Task: estimate the LAK on r2SCAN geometries result for an O atom (bonded to 2 Ga and 1 Zn; 3.52 Å from the defect) at interstitial H (charge +1; as a hydroxyl; nearest metals Ga at 2.5 Å, Ga at 2.5 Å, Ga at 2.7 Å, Ga at 2.7 Å and Ga at 2.8 Å) in amorphous In-Ga-Zn-O (In:Ga:Zn = 1:4:1) (remark: such values missed their lab check; a learned potential made the glass).
Answer: quadrupole coupling C_Q of ¹⁷O 5.31 MHz

Q: What does HSE06 on r2SCAN geometries give for an O atom (bonded to 3 In and 1 Ga; 3.97 Å from the defect) at an O vacancy (charge 0; the missing O was bonded to 3 In and 1 Zn; nearest metals Zn at 1.6 Å, In at 1.9 Å, In at 2.5 Å, In at 2.9 Å and In at 3.1 Å) in amorphous In-Ga-Zn oxide (In:Ga:Zn = 3:1:2) (remark: such values missed their lab check; a learned potential made the glass; it may ionize in a larger cell)?
A: The quadrupole coupling C_Q of ¹⁷O is 2.54 MHz.

Q: What does DFT-r2SCAN give for an O atom (bonded to 2 In and 1 Ga; 3.06 Å from the defect) at an O vacancy holding one H (charge -1; as H on metal; the missing O was bonded to 3 In and 1 Ga; nearest metals In at 1.6 Å, In at 1.8 Å, In at 2.2 Å, Zn at 3.5 Å and Ga at 3.6 Å) in amorphous InGaZnO₄ (a-InGaZnO₄) (remark: such values missed their lab check; a learned potential made the glass; metals trap two of the electrons, and in HSE06 such forms are almost never as stable as charge +1)?
A: The quadrupole coupling C_Q of ¹⁷O is 4.49 MHz and the field-gradient asymmetry η is 0.42.

Q: What does HSE06 on r2SCAN geometries give for an O atom (bonded to 3 In and 1 Zn; 2.18 Å from the defect) at interstitial H (charge +1; as a hydroxyl; nearest metals Zn at 2.2 Å, Zn at 2.5 Å, In at 2.6 Å, In at 2.7 Å and Ga at 2.9 Å) in amorphous In-Ga-Zn-O (In:Ga:Zn = 5:1:6) (remark: such values missed their lab check; a learned potential made the glass)?
A: The quadrupole coupling C_Q of ¹⁷O is 4.02 MHz.

Task: estimate the r2SCAN with semicore states result for an O atom (bonded to 4 In at 2.14 to 2.60 Å) in a-In-Zn-O (cation ratio In:Zn = 1:1) (pristine, quenched model 1) (remark: such values missed their lab check; a learned potential made the glass).
Answer: quadrupole coupling C_Q of ¹⁷O -2.57 MHz

Task: estimate the DFT-r2SCAN result for an O atom (bonded to 3 In and 1 Zn; 3.01 Å from the defect) at interstitial H (charge -1; as H on metal; nearest metals In at 1.8 Å, In at 2.1 Å, In at 2.7 Å, Zn at 3.1 Å and Zn at 3.4 Å) in a-In-Zn-O (cation ratio In:Zn = 2:1) (remark: such values missed their lab check; a learned potential made the glass; usually not the lowest form at this charge).
Answer: quadrupole coupling C_Q of ¹⁷O -2.47 MHz and field-gradient asymmetry η 0.86

Task: estimate the DFT-r2SCAN result for an O atom (bonded to 3 Ga; 2.87 Å from the defect) at an O vacancy holding one H (charge +1; as H on metal; the missing O was bonded to 2 Ga and 2 Zn; nearest metals Ga at 1.8 Å, Ga at 2.3 Å, Zn at 2.3 Å, Zn at 2.5 Å and Zn at 3.2 Å) in amorphous In-Ga-Zn-O (In:Ga:Zn = 1:3:6) (remark: such values missed their lab check; a learned potential made the glass).
Answer: quadrupole coupling C_Q of ¹⁷O 5.78 MHz and field-gradient asymmetry η 0.17

Q: What does HSE06 on r2SCAN geometries give for an O atom (bonded to 3 Ga; 2.85 Å from the defect) at an O vacancy (charge 0; the missing O was bonded to 1 In and 2 Ga; nearest metals Ga at 2.0 Å, In at 2.0 Å, Ga at 2.7 Å, Ga at 3.2 Å and In at 3.5 Å) in a-In-Ga-O (cation ratio In:Ga = 3:1) (remark: such values missed their lab check; a learned potential made the glass)?
A: The quadrupole coupling C_Q of ¹⁷O is 4.93 MHz.